Computed values

crystal; system; functional; remark; doping-induced shift of the lowest majority-spin CBM sublevel [eV]; percentage spectral weight in the lowest-lying majority-spin level of the split conduction band bottom [%]; doping-induced shift of the second-lowest sublevel of the split conduction band edge (majority spin) [eV]; spectral weight of level 2 (second-lowest in energy) of the split conduction band edge, majority spin [%]
anatase TiO2:W (I41/amd) with W_Ti on 6.25% of Ti sites, 1.8×10²¹ cm⁻³; periodically doped with neutral impurities, r2SCAN cell parameters from before doping, excluding SOC; TASK on r2SCAN geometries; not checked against measurements; -0.367; 51; 0.174; 45